First-principles data

We ran r²SCAN+rVV10 on BiTaS4 (space group C2/m, monoclinic) and found that its volume is 24 Å³/atom.